Compound, Symmetry, Theory, Remark, Result
Cu3GeS4, #121, DFT (r2SCAN), -, mean net atomic charge of Cu from Bader analysis 0.59 e; mean net atomic charge of Ge from Bader analysis 1.33 e; mean net atomic charge of S from Bader analysis -0.78 e
V4O7F5, P1, r²SCAN+U, -, ΔH_f -2.53 eV/atom
CdThI6, #162, r²SCAN+rVV10, -, minimum Cd–I interatomic distance 3.01 Å; minimum Th–I interatomic distance 3.07 Å
K4TlBr5, #71, r²SCAN+rVV10 shifted to the HSE06 gap, -, refractive index in the long-wavelength limit 1.74; high-frequency dielectric constant 3.03; index of refraction n for 589 nm light 1.78; optical birefringence (λ → ∞) 0.027; Δn(589 nm) 0.038; Abbe number 24
CaAgAs, #62, DFT (r2SCAN), -, band gap pressure coefficient 39.3 meV/GPa; computed volume deformation potential of the band gap a_V -2.58 eV; computed slope of the minimum direct gap vs. ln(V/V_0) -2.58 eV; inverse volume compressibility 65.7 GPa
MgIr4, #87, DFT (r2SCAN), "metallic, and in good metals electrons carry most of the heat", "B/G ratio 1.72; longitudinal sound velocity v_L 5.09 km s⁻¹; speed of sound (transverse waves) 2.91 km s⁻¹; v_m 3.24 km s⁻¹; Θ_D 396 K; κ_L,min 1.0 W/(m·K)"
Li3Rh2PuS6, #12, r²SCAN shifted to the HSE06 gap, -, "computed blueshift of the absorption onset from the bandgap 0.12 eV; E_onset (direct absorption, α = 10/μm) 1.86 eV; direct-transition absorption coefficient α(589 nm) 13 per μm; ideal PCE at 0.5 μm absorber thickness (direct transitions only) 25.0 %"
Sr3ScAl2O8, C2/c, hybrid DFT (HSE06), -, computed direct gap E_g^dir 2.36 eV